Ru$_{8}$Ga$_{4}$Sn$_{9}$ in C2/c, no. 15 was studied in DFT (r2SCAN), where its elastic shear modulus equals 74 GPa and its E equals 190 GPa. aluminum monophosphide in Pbam, no. 55 was studied in DFT (r2SCAN), where its elastic shear modulus equals 44 GPa and its E equals 113 GPa. Within DFT (r2SCAN), ZnB4Se3 in P-43m is found to have an elastic shear modulus of 82 GPa and an E of 186 GPa. BiAsO4 in I41/a was studied in DFT (r2SCAN), where its elastic shear modulus equals 43 GPa and its E equals 116 GPa. Within DFT (r2SCAN), Ta$_{2}$Ni$_{3}$Si in P6$_{3}$/mmc, no. 194 is found to have an elastic shear modulus of 131 GPa and an E of 333 GPa. Within DFT (r2SCAN), V$_{3}$W$_{6}$Mo$_{2}$ in C2/m, no. 12 is found to have an elastic shear modulus of 120 GPa and an E of 314 GPa. ordered AgInTe$_{1.5}$Se$_{0.5}$ in C2, no. 5 was studied in DFT (r2SCAN), where its elastic shear modulus equals 14 GPa and its E equals 38 GPa. Within DFT (r2SCAN), BeAl$_{9}$BO$_{16}$ in R3m, no. 160 is found to have an elastic shear modulus of 125 GPa and an E of 311 GPa. Within DFT (r2SCAN), MgNi in Pm-3m is found to have an elastic shear modulus of 51 GPa and an E of 131 GPa. Y3GeS2 in P3112 was studied in DFT (r2SCAN), where its elastic shear modulus equals 58 GPa and its E equals 142 GPa. Within DFT-PBEsol, LiZnGe in F$\bar{4}$3m, no. 216 is found to have an elastic shear modulus of 21 GPa and an E of 56 GPa. PtAuInBi in P3m1, no. 156 was studied in DFT (r2SCAN), where its elastic shear modulus equals 25 GPa and its E equals 69 GPa. Within DFT (r2SCAN), Li2NiAl4 in Cmcm is found to have an elastic shear modulus of 50 GPa and an E of 122 GPa. Within r2SCAN+rVV10, Sr$_{3}$NbO$_{5}$ in P4/mmm, no. 123 is found to have an elastic shear modulus of 67 GPa and an E of 171 GPa. GaSe2 in P21/c was studied in r2SCAN+rVV10, where its elastic shear modulus equals 16 GPa and its E equals 38 GPa. Ge2N2Te in Cmc21 was studied in DFT (r2SCAN), where its elastic shear modulus equals 42 GPa and its E equals 105 GPa. Within DFT (r2SCAN), ScTiN$_{2}$ in R$\bar{3}$m, no. 166 is found to have an elastic shear modulus of 193 GPa and an E of 462 GPa. In$_{2}$PS in P4/mmm, no. 123 was studied in DFT (r2SCAN), where its elastic shear modulus equals 45 GPa and its E equals 113 GPa. TiTaO$_{4}$ in Pc, no. 7 was studied in r2SCAN+U, where its elastic shear modulus equals 102 GPa and its E equals 264 GPa. Within DFT (r2SCAN), niobium digermanide in Pnma, no. 62 is found to have an elastic shear modulus of 91 GPa and an E of 225 GPa. Mg$_{6}$B$_{2}$N in P$\bar{6}$m2, no. 187 was studied in DFT-PBEsol, where its elastic shear modulus equals 43 GPa and its E equals 107 GPa. Bi$_{8}$SiF$_{6}$ in C2/c, no. 15 was studied in DFT (r2SCAN), where its elastic shear modulus equals 7 GPa and its E equals 19 GPa. YGeAsO$_{6}$ in P$\bar{3}$1c, no. 163 was studied in DFT (r2SCAN), where its elastic shear modulus equals 92 GPa and its E equals 236 GPa. Within r2SCAN+rVV10, Ag$_{3}$Sn in P6$_{3}$/mmc, no. 194 is found to have an elastic shear modulus of 29 GPa and an E of 80 GPa. In the lab, Ag3Sn (Pmmn) shows a Young's modulus of 99 GPa (296 K).